[optB88-vdW] Pt5Cu3 (R-3m): average DOS within approximately ±0.4 eV of the Fermi level = 0.780 states/eV per atom
[r2SCAN] Mg3Y3PdCuGa (P-6, no. 174): average DOS within approximately ±0.4 eV of the Fermi level = 0.676 states/eV per atom
[HISS] La2FeIn8 (P4/mmm, no. 123), yttrium-on-lanthanum substitution, 1 in 8 (remark: not the ground state): average DOS within approximately ±0.4 eV of the Fermi level = 0.357 states/eV per atom, spin polarisation near the Fermi level = -6.79 %, net μ_spin per cell = 11.25 μB, largest on-site spin moment = 3.230 μB
[r2SCAN] HfSi2 (C2/c, no. 15), lithium-on-silicon substitution (next to 4 Hf and 4 Si), 1 in 20: average DOS within approximately ±0.4 eV of the Fermi level = 0.212 states/eV per atom
[HSE06] Ta5In (C2/m, no. 12), molybdenum-on-tantalum substitution (site 1 of 3), 1 in 20: average DOS within approximately ±0.4 eV of the Fermi level = 0.608 states/eV per atom
[r2SCAN] Hf3Si2 (P4/mbm), As substituting for Si, 1 in 12: average DOS within approximately ±0.4 eV of the Fermi level = 0.598 states/eV per atom
[BEEF-vdW] Co13Pt3 (P-6m2): average DOS within approximately ±0.4 eV of the Fermi level = 1.004 states/eV per atom, spin polarisation near the Fermi level = -65.08 %, largest on-site spin moment = 1.734 μB
[PBEsol] Ga4Al4N5As3 (Cm, no. 8), neutral aluminum vacancy defect (next to 4 N), 32-atom cell (remark: doubtful: a label or description may not fit the structure that was computed): average DOS within approximately ±0.4 eV of the Fermi level = 0.116 states/eV per atom
[PBEsol] AuAg12Sn6 (R-3, no. 148), neutral oxygen interstitial, 38-atom cell: average DOS within approximately ±0.4 eV of the Fermi level = 0.331 states/eV per atom
[r2SCAN+rVV10] Sc2TiGa9 (P4/mmm, no. 123), neutral titanium-on-gallium antisite (site 3 of 4), 24-atom cell: average DOS within approximately ±0.4 eV of the Fermi level = 0.455 states/eV per atom
[OFR2] TaMoS3Se (R3m), As substituting for Se, 1 in 4: average DOS within approximately ±0.4 eV of the Fermi level = 0.558 states/eV per atom
[HSE06] ordered Sn0.4375Ge0.125Si0.4375 (P2, no. 3): average DOS within approximately ±0.4 eV of the Fermi level = 0.014 states/eV per atom